crystal  system  theory  remark  result
octafluorocyclobutane adsorbed on Ru(0001), with a quarter layer of O in hcp hollows (2×2)  0.99 intact molecules per nm²  r2SCAN+rVV10  not checked against measurements  adsorption energy (negative if bound) -0.53 eV
C2H4 adsorbed on α-cristobalite SiO2(101) with 4.9 Si-CH3 per nm²  coverage 0.61 per nm², intact  HSE06-D3//r2SCAN+rVV10  not checked against measurements  adsorption energy (negative if bound) -0.22 eV
ZnMe2 adsorbed on hydroxylated wurtzite ZnO(10-10), with 3.0 terminal OH, 3.0 bridging OH and 3.0 H2O per nm²  coverage 0.75 per nm², intact  RPBE-D3//r2SCAN+rVV10  not checked against measurements  adsorption energy (negative if bound) -0.52 eV
RuO4 adsorbed on Mo(110), with half a layer of O in threefold hollows (2×1)  coverage 0.89 per nm², intact  r2SCAN+rVV10  not checked against measurements; partly dissociated, with a bond stretched by over 18%; at best metastable, as a reacted form is lower in r2SCAN+rVV10; a bond of the surface opens  adsorption energy (negative if bound) -6.68 eV
surface-bound CH₃NH₂ on silicon-terminated tetragonal WSi₂(112)  -  r2SCAN+rVV10//rev-vdW-DF2  the same calculation in rev-vdW-DF2 missed its lab check  adsorption energy E_ads (negative = bound) -1.46 eV; E_f [CH₄(g)/NH₃(g)/H₂(g) reference] -0.31 eV
SiH4 adsorbed on bare zinc-blende ZnS(110)  0.82 intact molecules per nm²  rev-vdW-DF2//r2SCAN+rVV10  the same calculation in r2SCAN+rVV10 missed its lab check  adsorption energy (negative if bound) -0.33 eV
Al(NMe2)3 adsorbed on amorphous Al2O3 with 7.2 OH per nm²  0.90 intact molecules per nm²  r2SCAN+rVV10  not checked against measurements; one small patch, and a learned potential made the glass; counts from the monomer, though the vapour can be largely dimers; the surface is metastable, as it has a lower form; at best metastable, as a reacted form is lower in r2SCAN+rVV10; a bond of the surface opens  adsorption energy (negative if bound) -2.43 eV
O₃ adsorbed on the Rh(111) surface with 1.9 preadsorbed EtCp ligands per nm²  cell cross-section 1.57 nm^2  optB88-vdW//rev-vdW-DF2  the same calculation in rev-vdW-DF2 missed its lab check on clean surfaces; includes a transfer of charge that depends on the cell, and is probably overstated; an adsorbed state may be short-lived; only a state on top of the layer, and a chemisorbed one may have been missed; it may split as it lands  adsorption energy E_ads (negative = bound) -0.99 eV
Hf(NMe2)4 adsorbed on amorphous InGaZnO4 with 6.9 OH per nm²  0.86 intact molecules per nm²  ωB97M-V//r2SCAN+rVV10  not checked against measurements; one small patch, and a learned potential made the glass; the surface is metastable, as it has a lower form  adsorption energy (negative if bound) -2.75 eV
Al(CH₃CH(CH₂)CH₃)2Cl adsorbed on the Al/Ni-terminated NiAl(110) surface  -  r2SCAN+rVV10//rev-vdW-DF2  the same calculation in rev-vdW-DF2 missed its lab check  adsorption energy E_ads (negative = bound) -1.66 eV; formation energy relative to Al(s), CH₄(g), HCl(g) and H₂(g) 2.96 eV
ZnMe2 adsorbed on hydroxylated monoclinic HfO2(-111), with 2.3 terminal OH and 2.3 bridging OH per nm²  0.76 intact molecules per nm²  RPBE-D3//r2SCAN+rVV10  not checked against measurements  adsorption energy (negative if bound) -0.65 eV
Si₂H₆ adsorbed on clean Si(100)-(2×2), primitive cell, buckled dimers  0.85 intact molecules per nm²  ωB97M-V//r2SCAN+rVV10  the same calculation in r2SCAN+rVV10 missed its lab check; at best metastable, as a reacted form is lower in r2SCAN+rVV10  adsorption energy (negative if bound) -0.75 eV